bare (10-10) face of GaN, surface Ga atom (bonded to 3 N, and to O of the adsorbate; 0.1 Å above the adsorbate-free surface's top heavy atom) beside reacted iPrOH (split into C3H7O (on Ga) and H (on N)), at a coverage of 1.01/nm² / PBEsol ΔSCF on r2SCAN+rVV10 geometries (remark: its lab check passed, but had no case like this; its calibration, in a metal, may not carry over; other products may be lower) / EB(Ga 2p3/2) (adsorbate-free surface E_vac = 0, calibrated to one experimental line): 1121.62 eV